Formula & Symmetry & Case & Theory & Minimum vertical separation between the two lowest conduction bands near the CBM (HSE06 without SOC, up to 5 eV) [eV] \\
\hline
Cu₂₄SbP₇Se₁₆S₁₆ & Cm & carriers: electrons & HSE06 & 0.32 \\